{"formula": "HfTiZr2O8", "sg": "C222", "xc": "PBE", "remark": "doubtful: the cell and its end members may not have kept one structure", "excess enthalpy over a mechanical mixture of I-4m2 HfZrO4 and I-4m2 TiZrO4 [meV/atom]": 3.347}